Computed values

ωB97X-D3(BJ) predicts that the ligand-exchange pathway from RuOF₄ + AlCl₃ to RuOClF₃ + AlCl₂F in the gas phase has a ΔrS(298 K, 1 bar) of 19.5 J/(mol K) and a ΔZPE_rxn of -0.2 kJ mol⁻¹. ωB97X-D3(BJ) predicts that the gas-phase reaction MoOCl4 + SiH(OSiH3)3 → MoH(O)Cl3 + SiCl(OSiH3)3 (second reactant: a molecular model of a hydride; surface modeled: silica) has a ΔrS(298 K, 1 bar) of 36.5 J/(mol K) and a ΔZPE_rxn of -1.6 kJ mol⁻¹. ωB97X-D3(BJ) gives the bimolecular gas-phase abstraction step O + SiH(CH₃)₃ → Si(CH₃)₃ + OH a ΔrS(298 K, 1 bar) of 28.4 J/(mol K) and a ΔZPE_rxn of -2.2 kJ mol⁻¹. ωB97X-D3(BJ) gives the gas-phase oxidative addition IrCl(CO)2 + SiH4 → IrH(SiH3)Cl(CO)2 a ΔrS(298 K, 1 bar) of -145.8 J/(mol K) and a ΔZPE_rxn of 7.4 kJ mol⁻¹. ωB97X-D3(BJ) predicts that the gas-phase ligand exchange GaF3 + SiH2Cl2 → GaClF2 + SiH2ClF has a ΔrS(298 K, 1 bar) of 13.8 J/(mol K) and a ΔZPE_rxn of 1.0 kJ mol⁻¹. ωB97X-D3(BJ) predicts that the gas-phase reaction Mo(CO)5 + Si(NH2)(OSiH3)3 → MoH(NHSi(OSiH3)3)(CO)5 (second reactant: a molecular model of an amino group on oxide; surface modeled: silicon oxynitride) (remark: the pair has a much lower bound form, so the molecule may stay on the site instead; the product's new H bridges the metal and a ligand's carbon) has a ΔrS(298 K, 1 bar) of -200.3 J/(mol K) and a ΔZPE_rxn of -4.8 kJ mol⁻¹. ωB97X-D3(BJ) gives the gas-phase silylation Al(CH3CH(CH3)O)(CH3)2 + SiH4 → Al(SiH3)(CH3)2 + CH3CH(CH3)OH a ΔrS(298 K, 1 bar) of 38.1 J/(mol K) and a ΔZPE_rxn of 5.6 kJ mol⁻¹. ωB97X-D3(BJ) predicts that the gas-phase ligand exchange RhCl(CO)2 + Si2H6 → RhH(CO)2 + SiH3SiH2Cl has a ΔrS(298 K, 1 bar) of 23.9 J/(mol K) and a ΔZPE_rxn of -1.7 kJ mol⁻¹.